Within GGA-PBEsol, Ga3Ba2Ge (space group P6/mmm) is found to have an average DOS within approximately ±0.4 eV of the Fermi level of 0.509 states/eV per atom, a polycrystalline shear modulus in the Voigt-Reuss-Hill approximation of 34.84 GPa, a Young's modulus (Voigt–Reuss–Hill average) of 82.65 GPa, a C11 of 100.3 GPa, a C12 of 22.62 GPa and a C13 of 19.35 GPa. Within r²SCAN, a neutral Ga-on-Te antisite defect (GaTe) (next to 6 Ga) in ordered In0.5Ga0.5S0.25Te0.75 (space group R3m) (32-atom cell) is found to have an average DOS within approximately ±0.4 eV of the Fermi level of 0.341 states/eV per atom. RhV3Ta2 (space group P63/mmc) was studied in HSE06, where its average DOS within approximately ±0.4 eV of the Fermi level equals 0.644 states/eV per atom. In2Lu6O (space group Fm-3m) was studied in GGA-PBEsol, where its average DOS within approximately ±0.4 eV of the Fermi level equals 0.825 states/eV per atom. A neutral Cr vacancy (12-fold site) in MoCr2 (space group P63/mmc) (36-atom cell) was studied in r²SCAN, where its average DOS within approximately ±0.4 eV of the Fermi level equals 1.224 states/eV per atom. A Ni-on-Sn substitution (NiSn) in L12 SnPt3 (1 in 8) was studied in r²SCAN+rVV10, where its average DOS within approximately ±0.4 eV of the Fermi level equals 0.506 states/eV per atom, its spin polarization ratio near the Fermi energy equals -22.99 % and its highest spin magnetic moment among all atomic sites equals 1.253 Bohr magnetons. An Ir-on-Zr substitution (IrZr) (8-fold site) in Mn5Si3-type Zr5Si3 (space group P63/mcm) (1 in 20) was studied in LAK, where its average DOS within approximately ±0.4 eV of the Fermi level equals 0.537 states/eV per atom. A neutral Sn monovacancy (VSn) (next to 2 Cu and 6 Ni) in SnNiCuAg (space group R-3m) (32-atom cell) was studied in r²SCAN+rVV10, where its average DOS within approximately ±0.4 eV of the Fermi level equals 0.412 states/eV per atom. Within r²SCAN, a neutral Zr monovacancy (VZr) (site 1 of 2) in ordered Zr0.75Ti0.25N (space group Cmmm) (32-atom cell) is found to have an average DOS within approximately ±0.4 eV of the Fermi level of 0.326 states/eV per atom. Within GGA-PBEsol, Ge2Sn3SiC6 (space group P1) is found to have an average DOS within approximately ±0.4 eV of the Fermi level of 0.107 states/eV per atom. Within HSE06, an As-on-Sn substitution (AsSn) (next to 2 Ge and 2 Si) in SnGe4Si (space group P1) (1 in 4) is found to have an average DOS within approximately ±0.4 eV of the Fermi level of 0.142 states/eV per atom. A Sr-on-Ca substitution (SrCa) in Sn4Pd3IrCa2 (space group P-4m2) (1 in 8) was studied in HSE06, where its average DOS within approximately ±0.4 eV of the Fermi level equals 0.366 states/eV per atom. Within GGA-PBEsol, P substituting for S in Ag3SF2 (space group C2/m) (1 in 5) is found to have an average DOS within approximately ±0.4 eV of the Fermi level of 0.243 states/eV per atom. Within r²SCAN+rVV10, 1T-titanium(IV) selenide is found to have an average DOS within approximately ±0.4 eV of the Fermi level of 0.295 states/eV per atom. A vanadium-on-Sn substitution in SnTa3 (space group Pm-3n) (1 in 8) was studied in r²SCAN, where its average DOS within approximately ±0.4 eV of the Fermi level equals 0.886 states/eV per atom. A neutral Ta monovacancy (VTa) (15-fold site) in Rh3Ta4 (space group P6/mmm) (28-atom cell) was studied in HSE06, where its average DOS within approximately ±0.4 eV of the Fermi level equals 0.522 states/eV per atom.